Computed values

TiPt2 [Immm]
functional: r²SCAN+SOC
D(E) averaged from about 0.2 eV below to about 0.2 eV above E$_F$: 0.573 states/eV per atom
average Fermi velocity: 4.315 10⁵ m/s

tetragonal InBaSr$_2$ [P4mm], on the lattice of Sr2BaAl
functional: HSE06
D(E) averaged from about 0.2 eV below to about 0.2 eV above E$_F$: 0.539 states/eV per atom
average Fermi velocity: 3.914 10⁵ m/s

Ta2N [P63/mmc]
functional: r²SCAN
heat of formation: -0.8 eV atom⁻¹
expt.: Ta2N (hexagonal close-packed, P63/mmc): formation enthalpy = -64 kcal/mol (298 K)

tetragonal K$_2$CsTeH [P4/mmm]
functional: r²SCAN
one-third of the trace of the high-frequency dielectric tensor: 3.676
static refractive index n(0) averaged over directions: 1.917
Δn (n$_e$ − n$_o$): 0.005

tetragonal Mg$_5$Se$_2$Te$_3$ [I$\bar{4}$m2], +1.6% uniaxial strain along [001], other dimensions held
functional: PBEsol
remark: without LO-TO splitting
top zone-centre optical mode: 294 1/cm

Zn4Al [Cmmm]
functional: r²SCAN
average volume per atom: 16 Å^3/atom

orthorhombic Al$_2$AgMgSr [Imm2]
functional: MS0
D(E) averaged from about 0.2 eV below to about 0.2 eV above E$_F$: 0.455 states/eV per atom

orthorhombic Al$_2$Ni [Cmcm]
functional: LDA
D(E) averaged from about 0.2 eV below to about 0.2 eV above E$_F$: 0.406 states/eV per atom